First-principles data

r²SCAN predicts that TaCoRhPd (Pmmm) has a bulk resistivity times mean free path along the axis where the product is largest of 47.2 ×10⁻¹⁶ Ω m².
r²SCAN predicts that AgLa$_{4}$GeN (Cmcm, No. 63) has a Bader volume averaged over La sites of 25.4 Å3, a Bader volume averaged over Ag sites of 38.9 Å3, a Bader volume averaged over Ge sites of 39.8 Å3 and a Bader volume averaged over N sites of 15.1 Å3.
r2SCAN+U shifted to the HSE06 gap gives Na2FeU2(C2O4)6·4H2O (P-1, #2) a long-wavelength refractive index of 1.70, an ε$_{inf}$ of 2.89, a refractive index n (λ = 589 nm) of 1.74, a long-wavelength birefringence of 0.080, a birefringence (λ = 589 nm) of 0.095 and a lowest photon energy with direct absorption coefficient α$_{dir}$ ≥ 1 μm⁻¹ of 2.98 eV.
r²SCAN gives CrAg$_{6}$SiO$_{8}$ (I4$_{1}$/amd, No. 141) an elastic constant C$_{11}$ of 100 GPa, an elastic constant C$_{12}$ of 67.3 GPa, an elastic constant C$_{13}$ of 71.3 GPa, an elastic constant C$_{33}$ of 123 GPa, an elastic constant C$_{44}$ of 28.6 GPa and an elastic constant C$_{66}$ of 28.1 GPa.
r2SCAN+U gives MoPaFeO$_{6}$ (P$\bar{3}$1c, No. 163) an effective density of states for holes at T = 300 K of 5.4e+19 per cm³, a splitting between the top valence band and the next same-spin band of 0.00 eV and an energy separation between the spin-up and spin-down valence-band maxima of 1.33 eV.
HSE gives Ba2CeGaS5 (Cmc21) a calculated energy band gap of 2.11 eV.
r²SCAN gives Sc4Rh2PdGa (R-3m) a number of 3d electrons per scandium atom in filled states of 1.8, an E$_{F}$-referenced center of mass of the occupied Sc 3d partial DOS of -2.39 eV, a number of 4d electrons per rhodium atom in filled states of 8.4, an E$_{F}$-referenced center of mass of the occupied Rh 4d partial DOS of -2.69 eV, a number of 4d electrons per palladium atom in filled states of 9.3 and an E$_{F}$-referenced center of mass of the occupied Pd 4d partial DOS of -3.86 eV.
r²SCAN predicts that Zn$_{4}$Au$_{9}$ (I4/m, No. 87) has an optical reflectivity R at 450 nm of 60 %, an optical reflectivity R at 550 nm of 68 %, an optical reflectivity R at 633 nm of 78 % and an optical reflectivity R at 650 nm of 81 %.
r²SCAN predicts that CdBaO$_{2}$ (Pnma, No. 62) has a ΔE$_{hull}$ of 0.0 meV/atom, an atomization energy per atom of 4.25 eV atom⁻¹ and a volumetric mass density of 6.91 g/cm^3.
r2SCAN+rVV10 gives TlRbFr$_{2}$Cl$_{6}$ (Fm$\bar{3}$m, No. 225) a splitting of the top two valence bands of 0.00 eV.
r²SCAN predicts that IrNi$_{9}$Ge$_{2}$ (P4/mmm, No. 123) has a mean Bader charge on nickel atoms of 0.02 e, a mean Bader charge on iridium atoms of -0.51 e and a mean Bader charge on germanium atoms of 0.16 e.
r²SCAN gives NbZr$_{5}$C$_{6}$ (C2/m, No. 12) a nearest-neighbour Nb–C distance of 2.29 Å and a nearest-neighbour Zr–C distance of 2.33 Å.
r2SCAN+rVV10 gives TcLiKCl$_{6}$ (P$\bar{3}$1c, No. 163) a splitting between the top valence band and the next same-spin band of 0.00 eV.
r²SCAN gives Pt$_{9}$Fe$_{2}$Cr (P4/mmm, No. 123) a number of 3d electrons per chromium atom in filled states of 4.9, an E$_{F}$-referenced center of mass of the occupied Cr 3d partial DOS of -1.97 eV, a number of 3d electrons per iron atom in filled states of 6.4, an E$_{F}$-referenced center of mass of the occupied Fe 3d partial DOS of -4.13 eV, a number of 5d electrons per platinum atom in filled states of 9.0 and an E$_{F}$-referenced center of mass of the occupied Pt 5d partial DOS of -3.67 eV.
r²SCAN gives La2Cu4AlSi3 (P-4m2) an unscreened plasma energy of the conduction electrons of 4.60 eV, a minimum unscreened ħω_p over polarizations of 3.69 eV, a position of the lowest plasmon resonance of 14.66 eV, a solar absorptance at zero transmittance of 45 %, a visible light transmittance of a 10 nm film of 26 % and a width of the photon-energy range with hyperbolic dispersion of 0.00 eV.
r2SCAN+rVV10 gives ThAg$_{2}$RbCl$_{8}$ (P$\bar{1}$, No. 2) a m$_{e}$* (2° from [100]) of 0.81 m₀ and an electron effective mass m$_{e}$* at 17° to [111] of 19 m₀.